According to SevenNet-l3i5 (machine-learned potential), MgLaLuGe2 (Cmmm) has a formation energy of -0.73 eV atom⁻¹.
According to DFT (PBE), Ga4PAs2Sb (No. 25) has a formation energy of -0.29 eV atom⁻¹.
According to r2SCAN meta-GGA, Hf2ZrS6 (No. 71) (remark: doubtful: it includes the strain energy of another functional's geometry) has a formation energy of -1.47 eV atom⁻¹.
According to WC, Ta3Nb2C5 (C2/m) has a formation energy of -0.71 eV atom⁻¹.
At the DFT (PBEsol) level, SrPbSnTiO6 (No. 82) (remark: doubtful: it includes the strain energy of another functional's geometry) shows a formation energy of -2.49 eV atom⁻¹.
According to DFT (PBEsol), HgZn2S3 (No. 156) has a formation energy of -0.57 eV atom⁻¹.
At the MACE-MPA-0 (machine-learned potential) level, AlB3N3As (No. 25) (remark: doubtful: it includes the strain energy of another functional's geometry) shows a formation energy of -0.25 eV atom⁻¹.
At the DFT (PBE) level, Nd2Zn3Tl3 (No. 47) shows a formation energy of -0.20 eV atom⁻¹.
According to MACE-MPA-0 (machine-learned potential), Ga2Al3N4As (Imm2) has a formation energy of -0.78 eV atom⁻¹.
At the r2SCAN meta-GGA level, Hf3ZrO8 (No. 47) (remark: doubtful: it includes the strain energy of another functional's geometry) shows a formation energy of -3.82 eV atom⁻¹.
At the DFT (PBEsol) level, Cs2ZrF6 (No. 164) (remark: doubtful) shows a formation energy of -3.44 eV atom⁻¹.
According to DFT (PBEsol), GeSiS4 (No. 82) has a formation energy of -0.51 eV atom⁻¹.
According to MACE-MPA-0 (machine-learned potential), Ba2SrTi3O9 (No. 164) has a formation energy of -3.24 eV atom⁻¹.
At the DFT (PBE) level, Zr5CrSb9 (No. 85) shows a formation energy of -0.47 eV atom⁻¹.
At the DFT (PBE) level, V2Mo11Co13 (R-3m) shows a formation energy of -0.04 eV atom⁻¹.
According to DFT (PBE), CuCr4AlTe8 (F-43m) has a formation energy of -0.23 eV atom⁻¹.
At the DFT (PBEsol) level, Hg4As (No. 166) shows a formation energy of 0.16 eV atom⁻¹.
According to DFT (PBE), TiTa2Co9 (No. 123) (remark: doubtful: it includes the strain energy of another functional's geometry) has a formation energy of -0.22 eV atom⁻¹.
According to DFT (PBE), LaSc2AlO6 (R32) has a formation energy of -3.20 eV atom⁻¹.
At the DFT (PBE) level, Mn2Co2N (No. 65) (remark: doubtful) shows a formation energy of -0.08 eV atom⁻¹.
At the PBE+U level, In2CrFe3O9 (No. 40) shows a formation energy of -1.88 eV atom⁻¹.
At the PBE+D3(BJ) level, MoReS3Se (No. 156) shows a formation energy of -0.62 eV atom⁻¹.
At the DFT-LDA level, W2Si3C5 (No. 156) (remark: doubtful: it includes the strain energy of another functional's geometry) shows a formation energy of 0.19 eV atom⁻¹.
According to DFT (PBEsol), CsKAgInCl6 (No. 131) has a formation energy of -1.40 eV atom⁻¹.
At the SevenNet-0 (machine-learned potential) level, CoNiSi4 (Fd-3m) shows a formation energy of -0.44 eV atom⁻¹.
According to MACE-MPA-0 (machine-learned potential), K3Br2I (No. 139) has a formation energy of -1.79 eV atom⁻¹.
At the DFT (PBE) level, Nb2VFe9 (No. 186) shows a formation energy of -0.08 eV atom⁻¹.
At the r2SCAN meta-GGA level, Ge3Hf3N8 (No. 6) (remark: doubtful: it includes the strain energy of another functional's geometry) shows a formation energy of -0.84 eV atom⁻¹.
According to DFT (PBEsol), Sr2ZrSnO6 (No. 12) (remark: doubtful: it includes the strain energy of another functional's geometry) has a formation energy of -2.87 eV atom⁻¹.
At the r2SCAN meta-GGA level, SrAl2SnO6 (No. 121) shows a formation energy of -2.73 eV atom⁻¹.
At the TPSS level, Mg5Zn2O7 (No. 12) (remark: doubtful: it includes the strain energy of another functional's geometry) shows a formation energy of -2.41 eV atom⁻¹.
According to r2SCAN meta-GGA, HfTiSe4 (P-4m2) has a formation energy of -1.03 eV atom⁻¹.